Computed values

OFR2 gives orthorhombic SnGe in No. 44 a density of states N(E) averaged over approximately E_F ± 0.2 eV of 0.027 states/eV per atom.